Computed values

Compound, Space group, Functional, Volume [Å³ per atom]
TiIr2 intermetallic, "Cmmm, no. 65", PET-MAD-S 1.6 (machine-learned potential), 14.5
YIr4Ga6, I-42m, r2SCAN, 17.9